Q: What does BLYP give for the NNi₆Pd₂ (111) surface (Fm3̄m) (film 16.9 angstroms in thickness) (remark: doubtful: it includes the strain energy of another functional's geometry)?
A: The surface formation energy is 1.32 J m⁻².

Q: What does DFT (PBEsol) give for the CoFeMnNi (112̄0) surface (P3m1) (film 7.3 angstroms in thickness) (remark: doubtful: the cells may differ in a second way, such as a distortion that only some of them made, so their differences needn't come from the stated change)?
A: The surface formation energy is 3.05 J m⁻².

Task: estimate the DFT (r2SCAN) result for the (101) surface of Y3Ru2Zn (P4/mmm) (12.9 Å film).
Answer: surface formation energy 1.67 J m⁻²

Q: What does DFT (PBEsol) give for the Mo₄NbW₂ (110) surface (Fmmm) (film 5.1 angstroms in thickness)?
A: The surface formation energy is 3.34 J m⁻².

Q: What does PET-OMat-S (machine-learned potential) give for the C₃SiTiW (112̄0) surface (P3m1) (film 6.3 angstroms in thickness)?
A: The surface formation energy is 1.79 J m⁻².

Task: estimate the DFT-LDA result for the Al₅Si (101̄0) surface (P6̄2m) (film 8.4 angstroms in thickness).
Answer: surface formation energy 1.10 J m⁻²

Task: estimate the r2SCAN-L result for the NiSn (112̄0) surface (P6₃/mmc) (film 13.7 angstroms in thickness) (remark: doubtful: it includes the strain energy of another functional's geometry).
Answer: surface formation energy 1.24 J m⁻²

Q: What does PET-MAD-S 1.6 (machine-learned potential) give for the C₃SiTa₂W₂ (010) surface (C2/m) (film 4.6 angstroms in thickness)?
A: The surface formation energy is 2.77 J m⁻².

Task: estimate the DFT (r2SCAN) result for the Cs₃Se₂Te₂ (110) surface (P1̄) (film 4.4 angstroms in thickness) (remark: doubtful: it includes the strain energy of another functional's geometry).
Answer: surface formation energy 0.13 J m⁻²

Task: estimate the PET-OMat-S (machine-learned potential) result for the (100) surface of Y2Co2Zn (Immm) (6.1 Å film).
Answer: surface formation energy 1.33 J m⁻²

Q: What does DFT (r2SCAN) give for the Ag₂Au₅ (100) surface (C2/c) (film 12.8 angstroms in thickness)?
A: The surface formation energy is 1.09 J m⁻².

Q: What does PET-OMat-S (machine-learned potential) give for the Ni₄Pd₃Pt (100) surface (I4/mmm) (film 3.8 angstroms in thickness)?
A: The surface formation energy is 1.77 J m⁻².

Q: What does hybrid DFT (HSE06) give for the CuKTe (112̄0) surface (P6̄m2) (film 11.0 angstroms in thickness)?
A: The surface formation energy is 0.33 J m⁻².

Task: estimate the PBEsol+SOC result for the C₂RhU₂ (001) surface (I4/mmm) (film 6.2 angstroms in thickness).
Answer: surface formation energy 2.29 J m⁻²

Q: What does r2SCAN+SOC give for the (100) surface of La4RuIr (Cmmm) (14.1 Å film) (remark: doubtful: it includes the strain energy of another functional's geometry)?
A: The surface formation energy is 0.72 J m⁻².

Task: estimate the DFT (r2SCAN) result for the (11-20) surface of Cd5S2Se3 (R3m) (6.3 Å film).
Answer: surface formation energy 0.42 J m⁻²

Task: estimate the hybrid DFT (HSE06) result for the As₂AuCs₅ (112̄0) surface (R3̄m) (film 15.3 angstroms in thickness).
Answer: surface formation energy 0.24 J m⁻²

Task: estimate the MEAM (force field) result for the Ni₅Pd (101̄0) surface (P6̄2m) (film 3.8 angstroms in thickness).
Answer: surface formation energy 1.82 J m⁻²

Q: What does DFT (r2SCAN) give for the rutile-type CaCl₂ (101) surface (film 10.4 angstroms in thickness) (remark: doubtful: the cells may differ in a second way, such as a distortion that only some of them made, so their differences needn't come from the stated change)?
A: The surface formation energy is 0.35 J m⁻².

Task: estimate the PET-MAD-S 1.6 (machine-learned potential) result for the STi₃ (110) surface (Cmcm) (film 9.4 angstroms in thickness).
Answer: surface formation energy 2.26 J m⁻²

Q: What does DFT (PBEsol) give for the GaHfTiZn (100) surface (I4̄m2) (film 8.2 angstroms in thickness)?
A: The surface formation energy is 1.83 J m⁻².

Q: What does DFT (PBEsol) give for the CMgTi₂ (112̄0) surface (R3̄m) (film 4.6 angstroms in thickness)?
A: The surface formation energy is 2.27 J m⁻².

Q: What does DFT (PBEsol) give for the GeMo₅Nb₆ (001) surface (Immm) (film 20.3 angstroms in thickness)?
A: The surface formation energy is 2.99 J m⁻².

Task: estimate the BLYP result for the Ir₃Sc₂Zn (112̄0) surface (P3̄m1) (film 13.3 angstroms in thickness).
Answer: surface formation energy 1.65 J m⁻²